Calculated properties

InGaZnO4 [P2/m], N on O's site next to Zn on Ga's site, with its cations ordered, on the O site with 2 Ga + 2 Zn neighbours at a mean 1.99 Å, net spin 2 μB at charge +2 and 1 μB at charge +1, in a metastable form at charge +1 | DD-r2SCAN (remark: one charge is never the lowest (negative U)) | mass-weighted structural difference ΔQ = (Σ mi ΔR_i²)^½ between charge states +2 and +1 3.35 amu^½ Å | max. atomic displacement, +2/+1 0.21 Å
low quartz (SiO2), H_i–S_O center, spin state with total moment 1 μB for defect charge 0 and 0 μB for defect charge -1, metastable form of the defect at charge 0 | HISS (remark: one charge is never the lowest (negative U)) | mass-weighted structural difference ΔQ = (Σ mi ΔR_i²)^½ between charge states 0 and -1 6.09 amu^½ Å | max. atomic displacement, 0/-1 0.60 Å
gallium substituting for silicon near the interface of amorphous SiO2 on amorphous InGaZnO4, site in the amorphous SiO2 film, 1.0 Å off interface 2, CN = 4 (O) | HSE (remark: one site in one model; a metastable level; involves a charge at which the stack's own anions bond to each other; this method missed its lab check; includes rebonding) | mass-weighted atomic displacement on charge capture or emission, ΔQ (+1/0) 10.6 amu^½ Å
anatase TiO2 [I41/amd], Ni_Ti center, total spin moment of 1 μB in the +1 charge state and 0 μB in the 0 charge state | DD-r2SCAN (remark: the same atoms are lower as another defect) | mass-weighted structural difference ΔQ = (Σ mi ΔR_i²)^½ between charge states +1 and 0 2.57 amu^½ Å | max. atomic displacement, +1/0 0.28 Å
Si2N2O [Cmc21], P on Si's site, net spin 0 μB at charge -1 and 1 μB at charge -2 | HSE (remark: it has rearranged away from the named sites; one charge is never the lowest (negative U)) | mass-weighted structural difference ΔQ = (Σ mi ΔR_i²)^½ between charge states -1 and -2 4.58 amu^½ Å | max. atomic displacement, -1/-2 0.58 Å
β-Ga2O3, V_Ga–Hf_Ga center, Ga sites with 4 O ligands, mean bond length 1.84 Å, and 4 O ligands, mean bond length 1.84 Å, net spin moment 2 μB when the charge is 0 and 1 μB when it is -1 | HSE (remark: it has rearranged away from the named sites; one charge is never the lowest (negative U)) | mass-weighted structural difference ΔQ = (Σ mi ΔR_i²)^½ between charge states 0 and -1 2.72 amu^½ Å | max. atomic displacement, 0/-1 0.21 Å
AlN, H_i–B_Al center, spin state with total moment 1 μB for defect charge 0 and 0 μB for defect charge -1, metastable form of the defect at charge 0 | HISS (remark: one charge is never the lowest (negative U)) | mass-weighted structural difference ΔQ = (Σ mi ΔR_i²)^½ between charge states 0 and -1 1.21 amu^½ Å | max. atomic displacement, 0/-1 0.14 Å
diamond cubic Si [Fd-3m], Ga on Si's site next to Sn on Si's site, net spin 1 μB at charge 0 and 0 μB at charge -1 | HSE (remark: the pair isn't bound at some charges) | mass-weighted structural difference ΔQ = (Σ mi ΔR_i²)^½ between charge states 0 and -1 1.36 amu^½ Å | max. atomic displacement, 0/-1 0.07 Å
monoclinic HfO2, H_i–Ti_Hf center, spin state with total moment 0 μB for defect charge -1 and 1 μB for defect charge -2, metastable form of the defect at charge -2 | DD-r2SCAN (remark: one charge is never the lowest (negative U); the pair isn't bound at some charges) | mass-weighted structural difference ΔQ = (Σ mi ΔR_i²)^½ between charge states -1 and -2 2.71 amu^½ Å | max. atomic displacement, -1/-2 0.57 Å
O interstitial near the amorphous Al2O3/amorphous In3GaZn2O8 interface, interface 2, 7.3 Å into a-In3GaZn2O8, bonds to 1 In + 1 O + 1 Zn (q = +2) and to 2 In + 2 Zn (q = -2) | HSE (remark: one site in one model; a metastable level; not converged with the cell's size; this method missed its lab check; includes rebonding) | mass-weighted atomic displacement on charge capture or emission, ΔQ (+2/+1) 5.7 amu^½ Å
4H-SiC, Si vacancy paired with vanadium at the Si position, at the h site of Si and the k site of Si, spin moment 1 μB in charge state -2 and 0 μB in charge state -3 | r²SCAN (remark: the spin is unsure; may be a broken-symmetry spin state) | mass-weighted structural difference ΔQ = (Σ mi ΔR_i²)^½ between charge states -2 and -3 1.05 amu^½ Å | max. atomic displacement, -2/-3 0.11 Å
tetragonal rutile SnO2, Cu_Sn center, spin state with total moment 4 μB for defect charge +1 and 3 μB for defect charge 0, metastable form of the defect at charge 0 | HSE (remark: the spin is unsure) | mass-weighted structural difference ΔQ = (Σ mi ΔR_i²)^½ between charge states +1 and 0 3.03 amu^½ Å | max. atomic displacement, +1/0 0.18 Å
bixbyite In2O3, F_i center, total spin moment of 1 μB in the 0 charge state and 0 μB in the -1 charge state | DD-r2SCAN | mass-weighted structural difference ΔQ = (Σ mi ΔR_i²)^½ between charge states 0 and -1 5.60 amu^½ Å | max. atomic displacement, 0/-1 0.67 Å
alpha-Al2O3 [R-3c], Cu on Al's site, net spin 1 μB at charge +1 and 2 μB at charge 0 | HISS | mass-weighted structural difference ΔQ = (Σ mi ΔR_i²)^½ between charge states +1 and 0 1.13 amu^½ Å | max. atomic displacement, +1/0 0.09 Å
β-Si3N4, O_i–P_Si center, spin state with total moment 0 μB for defect charge +1 and 1 μB for defect charge 0, metastable form of the defect at charge 0 | r²SCAN (remark: the pair isn't bound at some charges) | mass-weighted structural difference ΔQ = (Σ mi ΔR_i²)^½ between charge states +1 and 0 2.06 amu^½ Å | max. atomic displacement, +1/0 0.24 Å
2H-WSe2 [P63/mmc], V_W center, total spin moment of 2 μB in the -2 charge state and 1 μB in the -3 charge state | r²SCAN (remark: the spin is unsure; one charge would lose its carrier to a band; an unsure charge correction) | mass-weighted structural difference ΔQ = (Σ mi ΔR_i²)^½ between charge states -2 and -3 1.99 amu^½ Å | max. atomic displacement, -2/-3 0.07 Å
ordered Hf0.5Zr0.5O2 [Pc], Cr_Hf center, total spin moment of 3 μB in the -1 charge state and 4 μB in the -2 charge state | HSE | mass-weighted structural difference ΔQ = (Σ mi ΔR_i²)^½ between charge states -1 and -2 2.61 amu^½ Å | max. atomic displacement, -1/-2 0.32 Å
rutile GeO2, W_Ge center, total spin moment of 1 μB in the +1 charge state and 2 μB in the 0 charge state | HISS | mass-weighted structural difference ΔQ = (Σ mi ΔR_i²)^½ between charge states +1 and 0 0.88 amu^½ Å | max. atomic displacement, +1/0 0.05 Å
C [Fd-3m], Cd on C's site, net spin 1 μB at charge -1 and 0 μB at charge -2 | DD-r2SCAN | mass-weighted structural difference ΔQ = (Σ mi ΔR_i²)^½ between charge states -1 and -2 0.53 amu^½ Å | max. atomic displacement, -1/-2 0.04 Å
m-ZrO2, Zr_i center, total spin moment of 1 μB in the +3 charge state and 0 μB in the +2 charge state | r²SCAN | mass-weighted structural difference ΔQ = (Σ mi ΔR_i²)^½ between charge states +3 and +2 2.14 amu^½ Å | max. atomic displacement, +3/+2 0.14 Å
zinc substituting for hafnium near the interface of amorphous HfO2 on amorphous InGaZnO4, site in the amorphous HfO2 film, 1.3 Å off interface 2, CN = 6 (O) | HSE (remark: one site in one model; a metastable level; includes a wider rearrangement of the stack; involves a charge at which the stack's own anions bond to each other; this method missed its lab check; includes rebonding) | mass-weighted atomic displacement on charge capture or emission, ΔQ (+2/+1) 5.1 amu^½ Å
wurtzite GaN [P63mc], F on N's site next to interstitial H, net spin 0 μB at charge +3 and 1 μB at charge +2 | HSE (remark: one charge is never the lowest (negative U); the pair isn't bound at some charges) | mass-weighted structural difference ΔQ = (Σ mi ΔR_i²)^½ between charge states +3 and +2 3.37 amu^½ Å | max. atomic displacement, +3/+2 0.63 Å
CuAu-I ordered InGaAs2 [P-4m2], Ag on Ga's site, net spin 0 μB at charge 0 and 1 μB at charge -1 | HISS (remark: the spin is unsure) | mass-weighted structural difference ΔQ = (Σ mi ΔR_i²)^½ between charge states 0 and -1 1.82 amu^½ Å | max. atomic displacement, 0/-1 0.06 Å
interstitial Si near the interface of Si4O5N2 on Si(001), 1.6 Å into the Si from interface 1, bonded to 1 N + 1 O + 1 Si at charge +2, bonded to 2 Si at charge -1 | HSE (remark: one site in one model; one charge is only metastable; the defect moves or rebonds away from this site; its depth differs with its charge; this method missed its lab check; includes rebonding) | mass-weighted atomic displacement on charge capture or emission, ΔQ (+2/0) 21.7 amu^½ Å